Computed values

HSE06@PBE gives SnSi4Ge5 in Cm a computed band gap of 0.82 eV.